When GeVO4 in Cmmm is calculated with r2SCAN+U, the electron effective mass along b is 5.4 mₑ, the electron effective mass along c is 11 mₑ and the electron effective mass along the a axis is 26 mₑ.
We ran r2SCAN+U+rVV10 on MnTlBr2Cl in P4/mmm and found that its mn* parallel to the (001) plane is 0.40 mₑ and its electron effective mass along c is 0.30 mₑ.
When PdC8O2N2H10I2 in P-1 is calculated with r2SCAN+rVV10, the electron effective mass at 2° from [01−1] is 0.77 mₑ and the electron effective mass at 8° from [011] is 9.7 mₑ.
We ran r2SCAN+U on MgFeTeO6 in P312 and found that its mn* parallel to the (001) plane is 4.9 mₑ and its electron effective mass along c is 2.4 mₑ.
We ran r2SCAN meta-GGA on MoScO4F in C2/m and found that its electron effective mass along b is 1.1 mₑ and its electron effective mass along the a axis is 1.4 mₑ.
We ran r2SCAN meta-GGA on BaMnS3 in C2/c and found that its me* (9° from c*) is 0.62 mₑ, its electron effective mass along b is 1.7 mₑ and its electron effective mass me* at 9° from a is 2.3 mₑ.
We ran r2SCAN+rVV10 on TlI3 in Pnma and found that its electron effective mass along c is 0.85 mₑ, its electron effective mass along the a axis is 0.88 mₑ and its electron effective mass along b is 2.1 mₑ.
We ran r2SCAN meta-GGA on Zr3Rb2OF12 in R-3m and found that its mn* parallel to the (001) plane is 37 mₑ.
We ran r2SCAN+rVV10 on TlHIBr in R3m and found that its mn* parallel to the (001) plane is 0.55 mₑ and its electron effective mass along c is 0.56 mₑ.
When marcasite-type RuSb2 is calculated with r2SCAN meta-GGA, the electron effective mass along the a axis is 0.54 mₑ, the electron effective mass along c is 0.60 mₑ and the electron effective mass along b is 1.8 mₑ.
We ran r2SCAN+rVV10 on AgCeTeSe in R-3m and found that its mn* parallel to the (001) plane is 20 mₑ and its electron effective mass along c is 23 mₑ.
When SrSe in R3m is calculated with r2SCAN+rVV10, the mn* parallel to the (001) plane is 0.48 mₑ and the electron effective mass along c is 0.83 mₑ.
When Ra3Y2O5Cl2 in I4/mmm is calculated with r2SCAN meta-GGA, the mn* parallel to the (001) plane is 0.44 mₑ and the electron effective mass along c is 0.64 mₑ.
We ran r2SCAN+rVV10 on Cu2TeBr6 in R-3 and found that its mn* parallel to the (001) plane is 0.61 mₑ and its electron effective mass along c is 7.0 mₑ.
When KYbMo2O8 in Pbcn is calculated with r2SCAN meta-GGA, the electron effective mass along the a axis is 7.3 mₑ and the electron effective mass along c is 17 mₑ.
When SrBa2Te3 in Immm is calculated with r2SCAN+rVV10, the electron effective mass along the a axis is 0.37 mₑ, the electron effective mass along c is 0.38 mₑ and the electron effective mass along b is 0.40 mₑ.
When Pb2C2O4Cl2 in C2/m is calculated with r2SCAN meta-GGA, the electron effective mass along b is 1.6 mₑ and the electron effective mass along the a axis is 4.4 mₑ.
We ran r2SCAN meta-GGA on alpha-GaAgO2 in R-3m and found that its mn* parallel to the (001) plane is 0.48 mₑ and its electron effective mass along c is 0.24 mₑ.
We ran r2SCAN meta-GGA on CdSrK2F6 in P2_1/c and found that its effective mass of conduction electrons along a direction inclined 11° to the reciprocal lattice vector a* is 0.58 mₑ and its effective mass of electrons in the plane perpendicular to that direction is 0.59 mₑ.
We ran r2SCAN+rVV10 on PbRb2Br4 in Pbam and found that its electron effective mass along c is 0.32 mₑ, its electron effective mass along the a axis is 2.2 mₑ and its electron effective mass along b is 5.1 mₑ.
We ran r2SCAN meta-GGA on Ta2SrRb2O7 in I4/mmm and found that its mn* parallel to the (001) plane is 0.32 mₑ.
We ran r2SCAN meta-GGA on SrLiBO3 in P2_1/c and found that its electron effective mass me* at 4° from a is 0.51 mₑ, its electron effective mass along b is 0.58 mₑ and its me* (4° from c*) is 0.62 mₑ.
We ran r2SCAN+U on UHgK2I6 in R3 and found that its mn* parallel to the (001) plane is 17 mₑ and its electron effective mass along c is 14 mₑ.
When NbAlBa2O6 in R-3m is calculated with r2SCAN meta-GGA, the mn* parallel to the (001) plane is 1.4 mₑ and the electron effective mass along c is 0.89 mₑ.
We ran r2SCAN meta-GGA on Zn2SiO4 in I-42d and found that its mn* parallel to the (001) plane is 0.36 mₑ and its electron effective mass along c is 0.38 mₑ.
We ran r2SCAN meta-GGA on Mg2SrN2 in P-3m1 and found that its mn* parallel to the (001) plane is 0.36 mₑ and its electron effective mass along c is 0.49 mₑ.
We ran r2SCAN+U on CaMnO3 in R-3 and found that its mn* parallel to the (001) plane is 3.8 mₑ and its electron effective mass along c is 46 mₑ.
When K2BrClF8 in Immm is calculated with r2SCAN meta-GGA, the electron effective mass along b is 4.8 mₑ, the electron effective mass along c is 5.3 mₑ and the electron effective mass along the a axis is 8.6 mₑ.
We ran r2SCAN+rVV10 on C16H14I2N2 in P2_1/c and found that its electron effective mass at 20° from [101] is 2.7 mₑ and its electron effective mass along b is 3.9 mₑ.
When Y3Fe4CmO12 in Pm is calculated with r2SCAN+U, the electron effective mass along c is 2.8 mₑ, the electron effective mass along the a axis is 8.3 mₑ and the electron effective mass along b is 11 mₑ.
We ran r2SCAN+rVV10 on Sr2P2Se6 in P2_1/c and found that its effective mass of conduction electrons along a direction inclined 26° to the reciprocal lattice vector a* is 0.62 mₑ, its electron effective mass at 26° from the c axis is 2.5 mₑ and its electron effective mass along b is 3.1 mₑ.
We ran r2SCAN meta-GGA on BiSmO4 in C2/c and found that its electron effective mass at 4° from the c axis is 0.32 mₑ, its electron effective mass along b is 0.42 mₑ and its effective mass of conduction electrons along a direction inclined 4° to the reciprocal lattice vector a* is 0.46 mₑ.